Simulation summary

Formula	Space group	Case	Functional	Average volume per atom [Å³/atom]
Mo4CrSi3	I4/mcm	+0.5% biaxial strain in the (100) plane	r²SCAN	13.8
Pb<sub>3</sub>SSe<sub>3</sub>Zn	Amm2, no. 38	-	r²SCAN	28.0
BiS<sub>2</sub>	C2/m, no. 12	-	HSE06+D3	24.1
AgCd2AlSe4	Cm	-	PET-OMAD-S (machine-learned potential)	26.1